Simulation summary

formula; system; method; Ga 4p AO contribution to the excess-electron MO (rearranged anion) [%]; Ga 4s AO contribution to the excess-electron MO (rearranged anion) [%]; C 2p AO contribution to the excess-electron MO (rearranged anion) [%]; H 1s AO contribution to the excess-electron MO (rearranged anion) [%]; weight of the added electron's orbital outside the occupied free-atom shells after rearrangement of the anion [%]; RMS radius of the excess-electron orbital in the rearranged anion [Å]
gaseous GaCpMe2; name: (cyclopentadienyl)dimethylgallium; ωB97M-V//ωB97X-D3(BJ); 48; 18; 17; 6; 8; 2.4